An Ag_Rh center in RhY3Si3 (P-1) (substitution level 1/4) was studied in r2SCAN meta-GGA, where its substitutional energy equals 1.81 eV.
Within DFT-LDA, pseudobrookite TiSc2O5 (remark: doubtful: it includes the strain energy of another functional's geometry) is found to have an enthalpy of formation of -3.73 eV per atom.
Within HSE06 hybrid DFT, a film with its surfaces parallel to the (100) planes of In3Ru (~7 Å thick, outermost In replaced by Cd) is found to have a work function Φ of 3.70 eV.
the (11-20) NiHfP surface (P63/mmc) (7.4-Å-thick slab) was studied in r2SCAN meta-GGA, where its specific surface energy equals 2.25 J/m2.
the (001) RhScAs surface (Pnma) (11.2-Å-thick slab) was studied in SG4, where its work function Φ equals 3.34 eV.
ZnRhSr (P4/nmm) was studied in GGA-PBEsol, where its lowest zone-centre optic mode frequency (negative when imaginary) equals 80.97 cm-1.
Within vdW-DF2, a neutral O interstitial in Ba2Rh (P42/mnm) (24-atom cell) is found to have an electronic DOS in a window of about ±0.4 eV centered on the Fermi energy of 0.683 states/eV per atom.
Within r2SCAN meta-GGA, a neutral V_Ge center (8-fold site) in Mg4BaGe3 (P4/mmm) (simulation box of 32 atoms) is found to have a mean radial displacement of the defect's first coordination shell (positive outward) of -0.040 Å and a greatest distance moved by any host atom of 0.040 Å.
Within PBEsol+DMFT, a Li_Co center in full-Heusler AlFeCo2 (25% Li substitution) is found to have a maximum long-time d-shell magnetic moment in the paramagnetic phase of 2.420 μ_B and a max. instantaneous d moment of 2.661 μ_B.
Within PET-OMat-S (machine-learned potential), CoNb2Si2 (Immm) is found to have a Voigt–Reuss–Hill shear modulus of 128.6 GPa, a VRH-averaged elastic modulus E of 318.1 GPa, a Poisson's ratio (Hill) of 0.236, a polycrystalline longitudinal sound velocity of 7.308 km s⁻¹, a polycrystalline shear wave velocity of 4.293 km s⁻¹ and a θ_D from elastic constants of 583.4 K.
A S_O center (4-fold site) in Ti3La4O12 (R-3) (substitution level 1/24) was studied in GGA-PBEsol, where its substitutional energy equals 3.63 eV.
the (11-20) IrCuK2H6 surface (P-3m1) (5.6-Å-thick slab) was studied in r2SCAN+D3(BJ), where its electron affinity (EA) equals 1.25 eV.